DFT results

formula  system  functional  Mo-Cl distance in the transition state (breaking bond) [Å]  magnitude of the transition state's imaginary frequency (rigid slab) [cm-1]  net Bader charge on the adsorbate in the transition state [e]  zero-point correction to the forward barrier [eV]
the reaction MoOCl3* → MoOCl2* + Cl* on Mo(110) precovered with 14.3 Al per nm²  1.12 nm² cell  rev-vdW-DF2  3.35  48  -3.38  -0.02